DFT results

The reaction Si3H8(g) → SiH(SiH3)2* + H* (dissociative adsorption) at the two atoms of one dimer (bare Si and bare Si) on otherwise H-saturated Si(001)(2×1) (2.36 nm² simulation cell) was studied in transition-state theory on HSE06-D3(BJ)//r2SCAN+rVV10 (remark: r2SCAN+rVV10 missed its lab check on barriers), where its log10 of the rate of crossing the barrier in s⁻¹ (from the gas at 1 Torr, per free site, 400 °C) equals 4.6, its log10 of the rate of crossing the barrier in s⁻¹ (from the gas at 1 Torr, per free site, 600 °C) equals 3.7, its log10 of the rate of crossing the barrier in s⁻¹ (from the gas at 1 Torr, per free site, 800 °C) equals 3.3, its log10 of the rate of crossing the barrier in s⁻¹ (from the gas at 1 Torr, per free site, 1000 °C) equals 3.0, its log10 of the rate constant of crossing the barrier in s⁻¹ (from the adsorbed state, 400 °C) equals 10.9 and its log10 of the rate constant of crossing the barrier in s⁻¹ (from the adsorbed state, 600 °C) equals 11.4.